{"formula": "O-substituted SiGe (F-43m, 3.12% O occupancy on the Ge site, 7.3×10²⁰ cm⁻³)", "case": "ordered alloy, periodic array of neutral dopants, at the undoped r2SCAN lattice, site symmetry mm2, no spin-orbit coupling", "xc": "TASK on r²SCAN geometries", "remark": "not checked against measurements", "dopant scattering potential for electrons (rms matrix element times cell volume, between states 0.57 Å⁻¹ apart and 0.04 eV from the band edge) [eV Å³]": 22}
{"formula": "α-Al2O3", "sg": "#167", "case": "As_O", "xc": "hybrid DFT (HSE06)", "remark": "the host's gap may be too narrow; not checked against measurements", "transition level above valence band (+4/+3) [eV]": 2.98, "transition level below conduction band (+4/+3) [eV]": 5.14}
{"formula": "clean GaN(10-10)", "case": "Ga atom (bonded to 3 C, and to N of the surface) of intact adsorbed GaMe3, surface concentration Γ = 1.01 nm⁻²", "xc": "HSE06 ΔSCF on r²SCAN+rVV10 geometries", "remark": "not checked against measurements; at best metastable, as a reacted form is lower", "core-level Ga 2p3/2 binding-energy shift (relative to Ga bonded to 3 C in gaseous GaMe3) [eV]": -2.31}
{"formula": "amorphous MgAl2O4", "case": "one Kr atom, at one cell's bottleneck, in a ring of 4 Al, 2 Mg and 6 O atoms, centred 1.55 Å from the nearest atom of the undisturbed glass, closest contact Kr to Al 2.59 Å, at the transition state", "xc": "r²SCAN+rVV10", "remark": "a learned potential made the glass; bonds of the glass change; a lower path may be missing", "Bader charge of Kr [e]": -0.05, "largest displacement of an atom of the glass [Å]": 1.21, "strain energy of the glass [eV]": 3.40, "strain energy that stays once the gas is removed [eV]": 0.04}
{"formula": "amorphous GaZnO_x (Ga/Zn = 1/1)", "case": "Ga atom (bonded to 4 O; 3.51 Å from the defect) at an O vacancy holding two H (charge +2; as one H on metal and a hydroxyl; the missing O was bonded to 2 Ga and 1 Zn; nearest metals Ga at 1.9 Å, Ga at 1.9 Å, Ga at 3.5 Å, Zn at 3.8 Å and Ga at 3.8 Å)", "xc": "LAK on r²SCAN geometries", "remark": "such values missed their lab check; a learned potential made the glass; includes a lasting rearrangement of the glass", "quadrupole coupling C_Q of ⁷¹Ga [MHz]": -17.7}
{"formula": "InP(110) (clean surface)", "case": "reaction H2S(g) → SH* + H* (dissociative adsorption; SH goes to the In atom and H to the P atom) at two top atoms that face each other across a trough (bare In and bare P), simulation cell of area 1.47 nm²", "xc": "HSE06-D3(BJ)//r²SCAN+rVV10", "remark": "not checked against measurements", "adsorption energy before reaction (negative if bound) [eV]": -0.97, "reaction energy (from the separated reactants to the product) [eV]": -1.03}
{"formula": "Ge dangling bond bonded to two Si atoms and one Ge atom near the interface between SiO2 and fully relaxed Si0.25Ge0.75(001)", "case": "1.4 Å into the Si0.25Ge0.75 from interface 1, total charge 0, reaction: Ge• + NH3 → Ge-NH2 + H", "xc": "LC-ωPBE + transition-state theory with a kT/h prefactor", "remark": "one path at one site in one model; the bonds that change differ from those named; the released atom ends up bonded, not free; an end point may not be fully relaxed; the products have a lower arrangement; not checked against measurements", "log10 of the zero-point-corrected reverse rate per second (at 125 °C)": -1.0, "log10 of the zero-point-corrected reverse rate per second (at 400 °C)": 4.9}
{"formula": "CH3CH(CH3)OH* → CH3C(CH3)OH* + H* on Ru(0001) with 1.3 1,5-cyclooctadiene molecules per nm² preadsorbed", "case": "1.59 nm² cell, cod: 1,5-cyclooctadiene", "xc": "harmonic transition-state theory on RPBE//rev-vdW-DF2", "remark": "any barrier to entering the layer is left out; may be too fast, as any rise to the separated fragments isn't counted", "log10 of the reaction probability per collision from the gas (300 °C, if the layer doesn't block it)": -15.0}
{"formula": "Ta3N5 (amorphous)", "case": "one Ar atom, at one cell's bottleneck, in a ring of 5 Ta and 5 N atoms, centred 1.68 Å from the nearest atom of the undisturbed glass, closest contact Ar to N 2.50 Å", "xc": "transition-state theory on r²SCAN+rVV10", "remark": "not checked against measurements; a learned potential made the glass; bonds of the glass change; a lower path may be missing; uncertain by an order of magnitude or more; a real film may be far more permeable", "log10 of the permeability in mol/(m s Pa) (that cell's, dilute gas, 25 °C)": -96.2, "log10 of the permeability in mol/(m s Pa) (that cell's, dilute gas, 200 °C)": -66.0, "log10 of the permeability in mol/(m s Pa) (that cell's, dilute gas, 400 °C)": -50.7}
{"formula": "intermediate in the aqueous cleavage of the Ge-Ge bond of GeH(GeH3)2-GeH3 (a cluster model of germanium) by OH⁻ with N(CH3)4⁺", "case": "3 further explicit waters, etchant at 1 mol/L, its parts already together, direct path with no adduct; at this point: with the bond broken and a new group on the center", "xc": "ωB97M-V/SMD//B3LYP-D4", "intrinsic atomic orbital charge on the central Ge [e]": 0.54, "intrinsic atomic orbital charge on the leaving Ge [e]": -0.40, "Ge-O Wiberg bond order (new bond)": 0.72}
{"formula": "amorphous In-Ga oxide (In:Ga = 1:1)", "case": "O atom (bonded to 1 In and 2 Ga; 3.12 Å from the defect) at an O vacancy with one H 2.4 Å away (charge -1; as H on metal; the missing O was bonded to 1 In and 2 Ga; the metals nearest to the vacant site are Ga at 1.3 Å, In at 1.9 Å, Ga at 2.2 Å, Ga at 3.6 Å and In at 3.6 Å)", "xc": "DFT (r2SCAN)", "remark": "not checked against measurements; a learned potential made the glass; metals trap two of the electrons, and in HSE06 such forms are almost never as stable as charge +1; without the cell's charged background, about 0.2 eV higher per unit of positive charge; with the core hole its sign may differ", "initial-state O 1s binding-energy shift (relative to its element's mean in the defect-free film) [eV]": 0.47, "initial-state O 1s binding-energy shift (relative to the same atom without the defect) [eV]": 0.32}
{"formula": "antiparallel bilayer of H-WTe2 in AbA CbC stacking", "case": "sites labeled bottom to top, uppercase for anions and lowercase for cations", "xc": "optB86b-vdW", "remark": "not checked against measurements", "interlayer shear mode of rigid layers [cm-1]": 7.9, "interlayer breathing mode of rigid layers [cm-1]": 19.7}
{"formula": "HF2⁻-induced cleavage of the Si-C bond of Si(OH)3-CF3 in water (cluster model of an as-deposited or plasma-treated low-k film)", "case": "microsolvated by 3 extra waters, 1 mol/L etchant, associative route", "xc": "LC-ωPBE-D3(BJ)/SMD//B3LYP-D4", "remark": "this method missed its lab check", "Gibbs energy of the reactant complex relative to the separated reactants (25 °C) [kJ/mol]": 8.3, "Gibbs energy of the first transition state relative to the separated reactants (Si-F forms and H transfer, 25 °C) [kJ/mol]": 21.9, "Gibbs energy of the intermediate relative to the separated reactants (adduct, 25 °C) [kJ/mol]": -4.7, "Gibbs energy of the second transition state relative to the separated reactants (Si-C breaks and H transfer, 25 °C) [kJ/mol]": 70.8, "Gibbs energy of the product complex relative to the separated reactants (25 °C) [kJ/mol]": -104.1}
{"formula": "InAlP2:Zn (P-4m2, [Zn] = 3.4×10²⁰ cm⁻³, 3.12% of In sites)", "case": "ordered alloy supercell, periodic charge-neutral doping, pristine r2SCAN lattice constants, SOC not included", "xc": "DFT (r2SCAN)", "remark": "not checked against measurements", "Fermi level below the valence band edge (undoped host with as many holes in rigid bands) [eV]": 0.151, "density of states at the Fermi level (undoped host with as many holes in rigid bands) [per eV per cm³]": 4.2e+21}
{"formula": "amorphous GaZnO_x (Ga/Zn = 2/1)", "case": "O atom (of a hydroxyl; neighbours Ga at 1.88 Å (which has 5 O), Zn at 1.90 Å (4 O); H at 0.989 Å; 0.99 Å from the defect) at interstitial H (charge +1; as a hydroxyl; nearest metals Ga at 2.4 Å, Zn at 2.5 Å, Zn at 2.6 Å, Ga at 2.7 Å and Ga at 3.0 Å)", "xc": "HSE06 ΔSCF on r²SCAN geometries", "remark": "a learned potential made the glass; includes a lasting rearrangement of the glass; without the cell's charged background, about 0.2 eV higher per unit of positive charge", "core-level O 1s binding-energy shift (relative to its element's mean in the defect-free film) [eV]": 0.38}
{"formula": "Bi segregated at the Σ5 (210)[001] symmetric tilt grain boundary in bcc Mo", "case": "ground-state solute position, one solute per 0.89 nm² of boundary", "xc": "DFT (r2SCAN)", "shortest Bi-Mo distance from the solute [Å]": 2.90, "Bader charge of the Bi solute [e]": -0.36, "Voronoi volume of the Bi solute [Å³]": 19.8}
{"formula": "*SiFN(CH3)2 → *SiN(CH3)2 + *F on Mo5Si3(110) (Si-terminated)", "xc": "harmonic transition-state theory on rev-vdW-DF2", "remark": "this method missed its lab check on barriers", "log10 of the forward rate constant in s⁻¹ (200 °C)": 5.3, "log10 of the forward rate constant in s⁻¹ (300 °C)": 6.6, "log10 of the forward rate constant in s⁻¹ (400 °C)": 7.5, "log10 of the backward rate constant in s⁻¹ (300 °C, per site at unit coverages)": 8.6}
{"formula": "amorphous Si3N4 with 4.3 F and 4.3 NH per nm²", "case": "etch step (*N)SiF3 + Cl(g) → *N• + SiClF3(g) (Cl• breaking the last Si-N back bond, from the Si side; once the site has reacted with 2 HF), one Si at the site coordinated before the step to F at 1.57, 1.58 and 1.58 Å and N at 1.67 Å, 1.16 nm² simulation cell", "xc": "RPBE//r²SCAN+rVV10", "remark": "not checked against measurements; its edge-sharing tetrahedra may be unusually reactive; one patch of a glass that a learned potential made; one site of one small amorphous model; the surface is metastable, as it has a lower form; without the halogen atom's spin-orbit coupling", "reaction energy (from the separated reactants to the separated products) [eV]": -0.21}
{"formula": "AlN", "case": "C_N-Mg_Al pair, charge 0, spin 1, about Cs symmetry, nucleus: Al with 3 N at 1.85 to 1.88 Å and 1 C at 2.01 Å, 2.01 Å from the atom with the most spin, mean of 2 alike", "xc": "PBEsol on HSE06 geometries", "remark": "the ground state is unsure; the isotropic part lacks core polarization", "isotropic ²⁷Al hyperfine coupling a [MHz]": -2.31, "axial ²⁷Al hyperfine coupling b (A∥ = a + 2b) [MHz]": 6.01}
{"formula": "CH3 adsorbed on Si-terminated PtSi(011) (axes b < a < c) precovered with 3.8 CH2CHCH2 per nm²", "case": "A = 1.58 nm²", "xc": "optB88-vdW//rev-vdW-DF2", "remark": "the same calculation in rev-vdW-DF2 missed its lab check on clean surfaces", "adsorption energy (negative if bound) [eV]": -2.70, "change in adsorption energy from the clean surface (positive if weaker) [eV]": 0.30}
{"formula": "an O vacancy near the interface of nitrided SiO2 on the polar faces of 4H-SiC", "case": "2.1 Å into the amorphous SiO2 from interface 1, the Si face, (0001), of 4H-SiC against nitrided SiO2, total charge 0, reaction: Si-Si + H2O → Si-OH + H-Si", "xc": "HSE06 + transition-state theory with a kT/h prefactor", "remark": "one path at one site in one model; not checked against measurements", "log10 of the zero-point-corrected forward rate per second (at 125 °C)": 4.5, "log10 of the zero-point-corrected forward rate per second (at 400 °C)": 8.1, "log10 of the zero-point-corrected reverse rate per second (at 125 °C)": -19.6, "log10 of the zero-point-corrected reverse rate per second (at 400 °C)": -6.1}
{"formula": "NbC", "sg": "#225", "case": "Au diffusion by exchange with a vacancy, replacing niobium, with a niobium-site vacancy as its partner", "xc": "DFT (r2SCAN)", "remark": "not checked against measurements; an upper bound; activation energies built on it missed their lab check", "migration barrier (in all three dimensions) [eV]": 3.37}
{"formula": "MoP", "sg": "#187", "case": "Rh interstitial migration", "xc": "DFT (r2SCAN)", "Bader charge of Rh (in the lowest state) [e]": -0.91, "magnetic moment of Rh (in the lowest state) [μB]": 0, "relaxation volume (in the lowest state) [Å³]": 20.5, "shortest Rh-P distance (in the lowest state) [Å]": 2.12, "shortest Rh-Mo distance (in the lowest state) [Å]": 2.61}
{"formula": "tetragonal rutile SnO2", "case": "Co_Sn, charge 0, spin 1/2, about D2h symmetry", "xc": "PBEsol on HSE06 geometries", "net spin on all the Co atoms [electrons]": 0.76, "net spin on all the O atoms [electrons]": 0.25, "net spin on all the Sn atoms [electrons]": -0.01}